Formula	Symmetry	System	Theory	Result
rhombohedral NaLiGeTeO6	R3, #146	+2% equibiaxial strain in (0001)	GW (G₀W₀@r²SCAN)	calculated E_g^dir 6.025 eV
monoclinic Rb2Cu2HfTe4	C2/m, #12	-	r2SCAN	cell length a 15.71 Å; lattice parameter b 4.216 Å; c-axis lattice parameter 8.586 Å; theoretical density 6.100 g/cm³; average nearest-neighbor distance ⟨d_NN⟩ 2.890 Å; conventional unit cell angle β 109.1 degrees